Compound, Theory, Electron barrier [eV]
Mo(110) coating on Li2O(111), r²SCAN+rVV10 with HSE06 band edges, 4.49